Computed values

a-InGaZnO4 cooled at a rate of 3 × 10¹² K/s, O atom (of a hydroxyl; neighbours Zn at 2.02 Å (which has 4 O), In at 2.17 Å (5 O), In at 2.32 Å (5 O); H at 0.990 Å; 0.99 Å from the defect) at interstitial H (charge -1; as a hydroxyl; nearest metals In at 2.5 Å, Zn at 2.6 Å, In at 2.6 Å, Ga at 2.8 Å and Zn at 2.8 Å) / LAK on r²SCAN geometries (remark: such values missed their lab check; a learned potential made the glass; it may ionize in a larger cell; metals trap two of the electrons, and in HSE06 such forms are almost never as stable as charge +1) / quadrupole coupling C_Q of ¹⁷O: -5.02 MHz / field-gradient asymmetry η: 0.21
amorphous InGaZnO_x (In/Ga/Zn molar ratio 2/1/1), O atom (bonded to 4 In at 2.17 to 2.24 Å), pristine structure from quench run 3 / DFT (r2SCAN) (remark: such values missed their lab check; a learned potential made the glass) / quadrupole coupling C_Q of ¹⁷O: 2.43 MHz / field-gradient asymmetry η: 0.46